Computed values

Task: estimate the r2SCAN meta-GGA result for neutral V(P) (site 2 of 4) in monoclinic AlInPSb in Cm (32-atom simulation cell).
Answer: average outward breathing displacement of the defect's nearest neighbours 0.022 Å and maximum host-atom displacement 0.699 Å

Q: What does r2SCAN meta-GGA give for a neutral Te vacancy (site 5 of 5) in Sn2Ge4SeTe5 in Pm (48-atom cell)?
A: The average outward breathing displacement of the defect's nearest neighbours is -0.654 Å and the maximum host-atom displacement is 3.327 Å.

Task: estimate the r2SCAN+D3(BJ) result for a neutral H vacancy (site 2 of 3) in LiH3NI in P21 (48-atom cell).
Answer: average outward breathing displacement of the defect's nearest neighbours 0.084 Å and maximum host-atom displacement 0.615 Å

Task: estimate the r2SCAN meta-GGA result for a neutral Al vacancy (site 2 of 2) in In2Al3Sb5 in I-4m2 (30-atom cell).
Answer: average outward breathing displacement of the defect's nearest neighbours -0.291 Å and maximum host-atom displacement 0.321 Å

Q: What does r2SCAN meta-GGA give for neutral La(Sr) in monoclinic LaO6SbSr2 in P21/c (40-atom simulation cell)?
A: The average outward breathing displacement of the defect's nearest neighbours is -0.098 Å and the maximum host-atom displacement is 0.260 Å.

Task: estimate the r2SCAN meta-GGA result for neutral As(In) (site 2 of 3) in triclinic Al3As5In3P in P1 (36-atom simulation cell).
Answer: average outward breathing displacement of the defect's nearest neighbours -0.008 Å and maximum host-atom displacement 0.147 Å

Q: What does r2SCAN meta-GGA give for neutral V(Y) in monoclinic Ca2Se4SrY in P2/m (32-atom simulation cell)?
A: The average outward breathing displacement of the defect's nearest neighbours is 0.155 Å and the maximum host-atom displacement is 0.183 Å.

Task: estimate the r2SCAN meta-GGA result for neutral B(As) in orthorhombic AsB2Nb5 in Fmmm (32-atom simulation cell).
Answer: average outward breathing displacement of the defect's nearest neighbours -0.061 Å and maximum host-atom displacement 0.080 Å

Q: What does r2SCAN+D3(BJ) give for a neutral F vacancy (site 1 of 2) in InRhF6 in C2/m (32-atom cell)?
A: The average outward breathing displacement of the defect's nearest neighbours is -0.010 Å and the maximum host-atom displacement is 0.132 Å.

Q: What does r2SCAN meta-GGA give for neutral V(Ca) (site 2 of 2) in hexagonal calcium fluoride in P-62m (27-atom simulation cell)?
A: The average outward breathing displacement of the defect's nearest neighbours is 0.157 Å and the maximum host-atom displacement is 1.390 Å.

Q: What does r2SCAN meta-GGA give for neutral In(Bi) in tetragonal BiCaIn2 in P4/mmm (32-atom simulation cell)?
A: The average outward breathing displacement of the defect's nearest neighbours is -0.043 Å and the maximum host-atom displacement is 0.099 Å.

Q: What does r2SCAN meta-GGA give for neutral Au(In) in tetragonal AgAuInPd in P42/mmc (32-atom simulation cell)?
A: The average outward breathing displacement of the defect's nearest neighbours is -0.006 Å and the maximum host-atom displacement is 0.051 Å.

Task: estimate the r2SCAN meta-GGA result for neutral Ir(Pt) in hexagonal Ir3Pt3V2 in P-6m2 (24-atom simulation cell).
Answer: average outward breathing displacement of the defect's nearest neighbours -0.018 Å and maximum host-atom displacement 0.032 Å

Task: estimate the r2SCAN meta-GGA result for a neutral Te vacancy (site 2 of 2) in La8SbP3Te4 in R-3m (32-atom cell).
Answer: average outward breathing displacement of the defect's nearest neighbours 0.014 Å and maximum host-atom displacement 0.040 Å

Task: estimate the r2SCAN meta-GGA result for a neutral Ni vacancy in Hf2NiAl3 in P63/mmc (36-atom cell).
Answer: average outward breathing displacement of the defect's nearest neighbours 0.004 Å and maximum host-atom displacement 0.044 Å

Task: estimate the r2SCAN meta-GGA result for neutral V(Y) in monoclinic AgS2Y in C2/m (32-atom simulation cell).
Answer: average outward breathing displacement of the defect's nearest neighbours 0.137 Å and maximum host-atom displacement 1.275 Å